Calculated properties

Formula; Space group; Case; Functional; Theoretical band gap [eV]; experiment
RbSc5Se8; C2/m; -; GGA-PBEsol; 0.85; -
Ru2CoCuAl4; -; (110)-oriented film, t ≈ 8 Å, outermost Al atoms replaced with Ir; GGA-PBEsol; 0.00; -
Co4AgAl5; No. 123; -; HSE; 0.00; -
La2TiZnBiAsO2; I212121; -; HSEsol; 0.00; -
LaZnPO; No. 129; (101) surface, 7.3 Å thick; AM05; 1.23; bulk LaZnPO (P4/nmm): band gap = 1.5 eV (approximate)
Y4CBiSb; No. 63; -; HSE; 0.00; -
strontium iodide; No. 166; ultrathin sheet, 2 monolayers; HSE06+D3; 5.10; -
NbMo5CN5; Pm; -; LDA; 0.00; -
YGa4; No. 74; (100) surface, 4.4 Å thick; HSE; 0.00; -
B19′ TiPd; -; -; r²SCAN; 0.00; -
CeAgCd2; No. 225; -; r²SCAN; 0.00; -
KTaO3; R-3; (10-11) surface, 13.6 Å film; HISS; 6.58; bulk KTaO3 (perovskite, Pm-3m): band gap = 3.5 eV
BeHgZn3Te5; Imm2; -; HSE; 1.79; -
Ru5AuGa6; Immm; (001) surface, 19.1 Å film; optB86b-vdW; 0.00; -
RuRh2Pt; I4/mmm; -; HISS+SOC; 0.00; -
Ta2RuPt; No. 139; (100) surface, 4.0 Å thick; HSE; 0.00; -